Computed values

Task: estimate the PBEsol result for a Zn-on-Fe substitution (ZnFe) in FeHO$_2$ (space group Pmn2$_1$, orthorhombic) (1 out of 8).
Answer: ΔE$_{sub}$ -0.17 eV

Task: estimate the PBEsol result for a neutral C vacancy (next to 2 C) in SiC (space group Amm2) (under +3% of biaxial strain in the (001) plane (on the ordered crystal's own axes), 32-atom cell).
Answer: largest displacement of a host atom 0.258 Å